DFT results

OH-terminated amorphous SiO2 (4.1 OH nm⁻²), reaction [C2H3O2]* + MoCl5 → Cl* + [C2H3O2]MoCl4 at a full inhibitor layer of acetic acid (bound by AcOH + OH* → C2H3O2* + H2O; 3.4 per nm²), less one molecule per cell,, supercell area 1.45 nm², p_gas = 10 Pa
functional: transition-state theory on r2SCAN+rVV10
remark: not checked against measurements; an unconfirmed saddle; one patch of a glass that a learned potential made; the slab has a lower form; with estimated vibrations
log10 of the net rate per site in s⁻¹, ignoring competing reactions (250 °C): -5.9
log10 of the net rate per site in s⁻¹, ignoring competing reactions (400 °C): -4.8
log10 of the net rate per site in s⁻¹, ignoring competing reactions (550 °C): -4.0